{"compound": "zinc-blende SiGe", "space_group": "F-43m", "system": "Ta on Si's site, an ordered alloy, charge +1, atom: Si with 4 Ge at 2.42 to 3.11 Å and 1 Ta at 2.48 Å, 2.5 Å from the defect", "method": "r2SCAN ΔSCF", "remark": "such values missed their lab check; one k-point can split like atoms by about 0.3 eV; the frozen core may make Si's shifts 10 to 20% too large", "core-level Si 2p binding-energy shift (relative to the perfect crystal) [eV]": 0.19, "initial-state part of the Si 2p shift (relative to the perfect crystal) [eV]": 0.32, "final-state (screening) part of the Si 2p shift (relative to the perfect crystal) [eV]": -0.13}
{"compound": "AlN(0001) with a mixed 3:1 NH2:NH3 termination, one group on every top Al atom", "system": "butanethiol adsorbed, in-plane cell area 1.00 nm²", "method": "transition-state theory on ωB97M-V//r2SCAN+rVV10", "remark": "not checked against measurements; the polar slab has an unscreened field", "Arrhenius activation energy of molecular desorption (250 °C) [eV]": 0.47, "log10 of the rate constant of molecular desorption in s⁻¹ (150 °C)": 11.4, "log10 of the rate constant of molecular desorption in s⁻¹ (250 °C)": 12.5}
{"compound": "CaNi2Si", "space_group": "P6_3/mmc, #194", "method": "r2SCAN + Boltzmann transport", "remark": "this method missed its lab check", "phonon-limited resistivity at 295 K (along a) [μΩ cm]": 8.27, "phonon-limited resistivity at 295 K (along c) [μΩ cm]": 48.0, "phonon-limited resistivity at 295 K (averaged over directions) [μΩ cm]": 11.4}
{"compound": "amorphous InGaZnO4 cooled from the melt at 3 K/ps", "system": "Ga atom (neighbours O at 1.82, 1.85 and 1.85 Å; H at 1.66 Å; nearest metal Zn at 3.02 Å; 1.66 Å from the defect) at an O vacancy holding two H (charge +2; as one H on metal and a hydroxyl; the missing O was bonded to 1 In, 1 Ga and 1 Zn; nearest metals In at 2.0 Å, Ga at 2.0 Å, Zn at 2.5 Å, Zn at 2.9 Å and Ga at 2.9 Å)", "method": "HSE06 on r2SCAN geometries", "remark": "such values missed their lab check; a learned potential made the glass; the sign means little, as η is near 1", "quadrupole coupling C_Q of ⁷¹Ga [MHz]": 8.4, "field-gradient asymmetry η": 0.93}
{"compound": "Si(100) (2×1) reconstructed surface with every dimer atom capped by one H", "system": "reaction Si-H* + MoCl5 → Si-MoCl4* + HCl at a full inhibitor layer of butylphosphonic acid (bound by BuPO3H2 + H* → PC4H10O3* + H2; 5.1 per nm²), less one molecule per cell,, in-plane cell area 1.18 nm²", "method": "r2SCAN+rVV10", "remark": "not checked against measurements; the separated products may be too high", "reaction energy (from the separated reactants to the separated products) [eV]": 0.86}
{"compound": "one adsorbed Ti atom on an Al(111) substrate", "method": "transition-state theory on r2SCAN+rVV10", "remark": "this method missed its lab check on barriers", "rate per path of hopping in the easiest direction (25 °C) [s⁻¹]": 1.4e+10, "rate per path of hopping in the easiest direction (100 °C) [s⁻¹]": 4e+10, "rate per path of hopping in the easiest direction (250 °C) [s⁻¹]": 1.4e+11}
{"compound": "NaCu4Sb2", "space_group": "R-3m, #166", "system": "geometry optimized at the r²SCAN level", "method": "r2SCAN + Boltzmann transport with a constant relaxation time", "remark": "this method missed its lab check on Hall coefficients for a constant mean free path; the mean Hall coefficient's sign depends on the scattering that is assumed; so anisotropic that a polycrystal's value can lie far from the mean; numerically unsure, as it hardly conducts in one direction", "ordinary weak-field Hall coefficient at 295 K (negative if electron-like) (field along a) [×10⁻¹⁰ m³/C]": -3.75, "ordinary weak-field Hall coefficient at 295 K (negative if electron-like) (field along c) [×10⁻¹⁰ m³/C]": 4.14, "ordinary weak-field Hall coefficient at 295 K (negative if electron-like) (averaged over directions) [×10⁻¹⁰ m³/C]": -1.12}
{"compound": "bare Mo(110)", "system": "surface Mo atom (bonded to 10 Mo, and to O and C of the adsorbate; 0.1 Å above the adsorbate-free surface's top heavy atom; one of 3 alike) beside reacted tricarbonyl(2,3-dimethylbutadiene)ruthenium (split into C8H10O2Ru (on Mo) and CO (on Mo)), coverage 0.89 per nm²", "method": "r2SCAN+rVV10", "remark": "other products may be lower", "shortest bond length Mo-Mo [Å]": 2.62, "longest bond length Mo-Mo [Å]": 3.42, "bond length Mo-O (to the adsorbate) [Å]": 2.12, "bond length Mo-C (to the adsorbate) [Å]": 2.30}
{"compound": "Ru", "space_group": "P6_3/mmc, #194", "system": "atomic nitrogen adsorbed on the (0001) surface, dense-packed B step with triangular microfacets, non-reconstructed (01-19) vicinal with an A-B-A-B step sequence and 10.5 Å mean step spacing, hcp-site N* at the step, bound to 2 Ru_terrace and 1 Ru_foot, one every 8.1 Å of step", "method": "DFT (PBEsol)", "remark": "converged only to about 0.04 eV", "change in the work function from the clean surface's [eV]": 0.01}
{"compound": "isolated neutral B–I diatomic system", "system": "spin-polarized (unrestricted), lowest state found", "method": "scalar-relativistic MP2", "remark": "unlike r2SCAN's", "net number of unpaired spins (0.5 Å apart)": 0.00, "net number of unpaired spins (1 Å apart)": 0.00}
{"compound": "Mo(C6H6)2 adsorbed on amorphous HfO2 with 6.7 OH per nm²", "system": "coverage 0.84 per nm², intact", "method": "r2SCAN+rVV10", "remark": "one small patch, and a learned potential made the glass", "net Bader charge on the adsorbate [e]": 0.03, "vacuum level shift on adsorption [eV]": -0.13}
{"compound": "gas-phase ion-pair formation e⁻ + SiMe2F → SiMe2⁺ + F⁻ + e⁻", "method": "PBE0-D3(BJ)//ωB97X-D3(BJ)", "remark": "not checked against measurements", "thermochemical threshold energy at 0 K [eV]": 9.89}
{"compound": "N occupying the oxygen site in amorphous 10:1:1 In-Ga-Zn oxide", "system": "where the host O had bonds of 1.97, 2.13, 2.15 and 2.21 Å to Zn, In, Ga and In, respectively", "method": "HSE06 (relaxed in HSE06)", "remark": "a learned potential made the glass; not checked against measurements, and a related check on crystals missed; one site in one model", "transition level below conduction band (+1/0) [eV]": 0.42, "transition level below conduction band (0/-1) [eV]": 0.14, "transition level above valence band (+1/-1) [eV]": 1.89, "transition level above valence band (+1/0) [eV]": 1.76, "transition level above valence band (0/-1) [eV]": 2.03}
{"compound": "Cr/GaSe monolayer with one upper-face Se monovacancy (one Cr atom, no substrate)", "method": "r2SCAN+rVV10", "remark": "this method missed its lab check", "binding energy (at its deepest site, against the free atom, positive if bound) [eV]": 3.12, "energy relative to bulk Cr (at its deepest site) [eV]": 0.62, "energy relative to an adatom on the pristine sheet (at its deepest site) [eV]": -2.24}
{"compound": "TiO2 in the rutile structure with Ti partially replaced by La and V (1 and 1, respectively, in 8 formula units)", "system": "most stable configuration found, fully relaxed cell, P1 symmetry, parent rutile axes a ≤ b, monodomain response at 0 K and fixed strain", "method": "DFT-LDA", "remark": "the same calculation in r2SCAN+rVV10 missed its lab check; the rutile cell is partly reconstructed; the cell is polar, so this may be a frozen ferroelectric's response; undoped rutile TiO2 comes out much too soft", "lowest principal static permittivity": 17.6, "middle principal static permittivity": 41.4, "highest principal static permittivity": 45.8}
{"compound": "gas-phase dissociative electron attachment e⁻ + Mo(O)EtCl → MoOCl + C2H5⁻", "method": "CCSD(T)//ωB97X-D3(BJ)", "remark": "not checked against measurements; some of this molecule's thresholds have a large triples correction; a ground state's spin is unsure", "thermochemical threshold energy at 0 K [eV]": 2.92}
{"compound": "CH3C(CH)CH3(a) → CH3C(C)CH3(a) + H(a) on the Rh(111) facet", "method": "optB88-vdW//rev-vdW-DF2", "remark": "not checked against measurements", "reaction energy (each species adsorbed separately) [eV]": -0.48}
{"compound": "the fourth intermediate in the aqueous cleavage of the Si-O bond of SiF3-OSi(NH2)3 (a cluster model of silicon oxynitride) by water (helped by H3PO4)", "system": "3 further explicit waters, etchant at 1 mol/L, associative path; at this point: adduct", "method": "B3LYP-D4/C-PCM", "Si-O distance (bond to the leaving group) [Å]": 1.817}
{"compound": "gas-phase dissociation AlH3(NCMe)⁺ → AlH3 + MeCN⁺", "system": "NCMe: acetonitrile", "method": "ωB97M-V//ωB97X-D3(BJ)", "remark": "not checked against measurements", "dissociation energy at 0 K [eV]": 4.23}
{"compound": "amorphous SiO2 with a surface Si-CH3 density of 4.1 nm⁻²", "system": "etch step (*O)3Si(CH3) + HCl(g) → (*O)2SiCl(CH3) + *OH (HCl breaking the Si-O back bond), Si center with bond distances of 1.62, 1.64 and 1.67 Å to O and 1.85 Å to C before reaction, 1.62 Å bond cleaved, 1.45 nm² simulation cell", "method": "HSE06-D3(BJ)//r2SCAN+rVV10 with a CCSD(T) cluster correction", "remark": "r2SCAN+rVV10 missed its lab check on barriers; a higher saddle may lie on the way; may include the release of crowding strain; one patch of a glass that a learned potential made; one site of one small amorphous model; the saddle covers only part of the step", "activation barrier (from the adsorbed state) [eV]": 1.35, "transition-state energy (relative to the separated reactants) [eV]": 1.05, "reverse barrier [eV]": 0.34}
{"compound": "MgO", "space_group": "Fm-3m", "system": "interstitial H, charge +1", "method": "DFT (r2SCAN)", "on-site force constant of H (softest direction) [eV/Å²]": 4.3, "on-site force constant of H (intermediate direction) [eV/Å²]": 4.3, "on-site force constant of H (stiffest direction) [eV/Å²]": 41.6}
{"compound": "an O vacancy near the interface of HfO2 on Si(001)", "system": "1.0 Å into the amorphous HfO2 from interface 2, the lower (001) face of Si against HfO2, at a site bonded to 1 Hf + 1 Si", "method": "hybrid DFT (HSE06)", "remark": "one site in one model; shallow levels aren't counted", "stable charge with the Fermi level at the VBM of Si [e]": 1, "stable charge with the Fermi level at the CBM of Si [e]": 0.00}
{"compound": "amorphous InGaZnO_x (In/Ga/Zn molar ratio 3/1/1)", "system": "H atom (of a hydroxyl; nearest O at 0.972 and 2.05 Å; its O has In at 2.20 Å (which has 5 O), In at 2.26 Å (5 O), In at 2.36 Å (4 O)) at an O vacancy holding two H (charge +2; as one H on metal and a hydroxyl; the missing O was bonded to 2 In and 2 Zn; nearest metals In at 2.0 Å, Zn at 2.2 Å, In at 2.4 Å, Zn at 2.7 Å and Zn at 3.1 Å)", "method": "LAK on r2SCAN geometries", "remark": "such values missed their lab check, which had only other elements; a learned potential made the glass", "quadrupole coupling C_Q of ²H [MHz]": 0.276, "field-gradient asymmetry η": 0.03}
{"compound": "bare monoclinic ZrO2(-111)", "system": "N atom (in C6H18N3Zr; bonded to 2 C and Zr) of reacted Zr(NMe2)4 (split into C6H18N3Zr (on O and Zr) and C2H6N (on Zr)), coverage 0.75 per nm²", "method": "HSE06 ΔSCF on r2SCAN+rVV10 geometries", "remark": "not checked against measurements; other products may be lower", "core-level N 1s binding-energy shift (relative to N bonded to 2 C and Zr in gaseous Zr(NMe2)4) [eV]": -0.02}
{"compound": "Rh2Si", "space_group": "Pnma, #62", "method": "r2SCAN with spin–orbit coupling + Boltzmann transport", "remark": "the same calculation in r2SCAN missed its lab check; the mean free path is too short for Boltzmann transport to be reliable", "phonon-limited resistivity at 295 K (along a) [μΩ cm]": 66.5, "phonon-limited resistivity at 295 K (along b) [μΩ cm]": 70.6, "phonon-limited resistivity at 295 K (along c) [μΩ cm]": 50.8, "phonon-limited resistivity at 295 K (averaged over directions) [μΩ cm]": 61.4}
{"compound": "LaNiO3(001)/Pca2_1-HfO2(001)/LaNiO3(001) heterostructure in short circuit with LaO electrode termination at both interfaces", "system": "8 cation planes thick, cubic perovskite LaNiO3 strained to fit the film, abrupt single-domain model, polarization counted from cubic fluorite, planes counted from the interface that the polarization points away from", "method": "r2SCAN+rVV10", "remark": "not checked against measurements; the electrode is strained by up to 6.6%; an electrode reconstructed", "mean cation Bader charge in cation plane 7 [e]": 2.65, "mean cation Bader charge in cation plane 8 [e]": 2.63}
{"compound": "Sn-substituted Pca2₁ HfO2, 3.12% of cation sites", "system": "zero stress, one Hf31SnO64 SQS supercell, coherent switching path through the t-phase", "method": "DFT (r2SCAN)", "remark": "not checked against measurements", "switching barrier [meV per formula unit]": 82.5, "energy of the reversed state relative to the start, with the dopants left in place [meV per formula unit]": 0.0, "spontaneous polarization (half the charge switched along c) [μC/cm²]": 51.2}
{"compound": "TiC", "space_group": "Fm-3m", "system": "Mn migration by the interstitial mechanism", "method": "optB86b-vdW on r2SCAN geometries", "magnetic moment of Mn (in the lowest state) [μB]": 0.85}
{"compound": "β-Si3N4(0001) surface with 6.0 NH2 and 6.0 NH groups per nm²", "system": "surface N atom (bonded to 3 H and Si; donating an H bond to Cl, donating an H bond to N; level with the adsorbate-free surface's top heavy atom) beside intact adsorbed TaCl5, adsorbate coverage of 0.67 per nm²", "method": "HSE06 ΔSCF on r2SCAN+rVV10 geometries", "remark": "its lab check passed, but had no case like this; a bond of the surface opens", "core-level N 1s binding energy (from the vacuum level of the adsorbate-free surface, calibrated to one measured line) [eV]": 404.48, "core-level N 1s binding-energy shift (relative to the substrate's own line) [eV]": 4.04}
{"compound": "regular Ga-O bonding site near the all-amorphous interface of Al2O3 on InGaZnO4", "system": "2.3 Å into the amorphous InGaZnO4 from interface 1, total charge 0, reaction: among the atoms of Ga-O + HF, a step that breaks Ga-O and O-H and forms O-H", "method": "RPBE", "remark": "one path at one site in one model; not checked against measurements", "reaction energy (final less initial state) [eV]": 0.00}
{"compound": "coherently strained Os on Ti(0001)", "system": "3-layer film", "method": "r2SCAN+rVV10", "remark": "the slab's magnetism may be an artefact", "work function [eV]": 5.16, "shortest distance from the first layer to substrate Ti [Å]": 2.59, "magnitude of the top layer's Hirshfeld spin moment per atom [μB]": 0.00, "top layer's d-band centre relative to the Fermi level [eV]": -1.65}
{"compound": "the C11b MoSi2(110) / 7.1 C atoms per nm² / C11b MoSi2(110) junction", "system": "listed from the bottom up, close-packed rows parallel", "method": "DFT (r2SCAN)", "remark": "this method missed its lab check; an idealized interface; a lower structure may exist", "work of separation (at the weakest cut) [J/m²]": 3.10}